First-principles data

Crystal & Functional & Volume [Å³/atom] \\
\hline
CsCl-type CsBr & MACE-MPA-0+D3(BJ) (machine-learned potential) & 39.9 \\